DFT results

Compound; Functional; Remark; Result
C2/m NbTe2(20-1) on C2/c Ta2O5(100); r²SCAN+rVV10; this method failed a lab check: work of separation; ideal work of separation 0.334 J/m2
Fd-3m Bi2Ru2O7(100) on Pm-3m Cu3Au(100); r²SCAN+rVV10; -; "ideal work of separation 1.66 J/m2; minimum interfacial distance 1.91 angstrom; Φ(Bi2Ru2O7) − Φ(Cu3Au) -0.230 eV"
Fm-3m CsF(100) on Fd-3m Si(100); r²SCAN+rVV10; -; "ideal work of separation 0.500 J/m2; minimum interfacial distance 1.70 angstrom; potential step due to the interface dipole -2.32 eV"
cubic sodium fluoride (100) covered by cubic barium telluride (100), coincidence cell 2; r²SCAN+rVV10; -; "ideal work of separation 0.315 J/m2; minimum interfacial distance 2.93 angstrom; potential step due to the interface dipole 1.11 eV"
monoclinic CuAl (001) covered by hexagonal tungsten carbide (10-10); r²SCAN+rVV10; -; "ideal work of separation 3.64 J/m2; minimum interfacial distance 2.08 angstrom; Φ(WC) − Φ(CuAl) 1.47 eV"
tetragonal chromium dioxide (110) covered by body-centered cubic sodium (110); r²SCAN+rVV10; -; "ideal work of separation 2.58 J/m2; minimum interfacial distance 2.17 angstrom; Φ(Na) − Φ(CrO2) -3.09 eV"
magnesium gallate (001)–copper (111) interface; r²SCAN+rVV10; this method failed a lab check: a work of adhesion's change between two substrates; "ideal work of separation 0.820 J/m2; work of adhesion Wad (at most 2γ_metal) 0.820 J/m2; contact angle θ 124 deg"
titanium disilicide (010) (Fddd) covered by body-centered cubic tungsten (110); r²SCAN+rVV10; -; "ideal work of separation 4.37 J/m2; minimum interfacial distance 2.42 angstrom; Φ(W) − Φ(TiSi2) 0.461 eV"
cubic potassium oxide (111) covered by fcc copper (111), coincidence cell 2; r²SCAN+rVV10; this method failed a lab check: work of separation; ideal work of separation 0.573 J/m2
cubic thorium dioxide (111) covered by fcc copper (111); r²SCAN+rVV10; this method failed a lab check: work of separation; ideal work of separation 1.02 J/m2
hexagonal manganese telluride (10-10) covered by FeB-type zirconium monogermanide (001); r²SCAN+rVV10; this method failed a lab check: work of separation; ideal work of separation 0.974 J/m2
P63/mmc Er(10-10) on Fm-3m Au(111), fit 2; r²SCAN+rVV10; -; "ideal work of separation 3.69 J/m2; minimum interfacial distance 2.76 angstrom; Φ(Er) − Φ(Au) -1.68 eV"